First-principles data

1. Ba<sub>2</sub>O<sub>13</sub>Ti<sub>6</sub> in C2/m: r2SCAN+U highest mode slope 7.4 cm-1/GPa, highest mode Gruneisen parameter 1.16, least Gruneisen parameter of modes from 50 cm-1 0.33, bulk modulus 132 GPa
2. SrIn2O4 in Pnma: r2SCAN thermal expansion at 300 K (a) 12.2 ppm/K, thermal expansion at 300 K (b) 8.1 ppm/K, thermal expansion at 300 K (c) 7.5 ppm/K
3. AlCaLiN<sub>2</sub> in P2<sub>1</sub>/c, electron carriers: HSE06 + SOC Seebeck coefficient at 300 K (doping 1e+18 per cm³) -568 μV/K, Seebeck coefficient at 300 K (doping 1e+19 per cm³) -371 μV/K, Seebeck coefficient at 300 K (doping 1e+20 per cm³) -185 μV/K, Seebeck coefficient at 300 K (doping 1e+21 per cm³) -52 μV/K
4. Ba3AlHO4 in Pnma: r2SCAN rms displacement along one axis at 298 K (Ba) 0.090 Å, rms displacement along one axis at 298 K (Al) 0.075 Å, rms displacement along one axis at 298 K (O) 0.108 Å, rms displacement along one axis at 298 K (H) 0.173 Å